Calculated properties

Calculations on a 10-cation-layer free-standing slab of F-43m zinc blende ZnO bounded by (110) faces (2×2 slab supercell, top and bottom each binding 3 HF per 58 Å² cell, (hkl) in the 4.5 × 4.5 × 4.5 Å setting) with r2SCAN+rVV10 (remark: not checked against measurements) yield an avg. bond length of surface F (CN = 2) of 2.08 Å, a mean QTAIM charge of surface F with 2 nearest-neighbour cations of -0.78 e, an avg. bond length of surface F (CN = 3) of 2.14 Å, a mean QTAIM charge of surface F with 3 nearest-neighbour cations of -0.79 e, an avg. bond length of surface O (CN = 3) of 1.93 Å and a mean QTAIM charge of surface O with 3 nearest-neighbour cations of -1.23 e.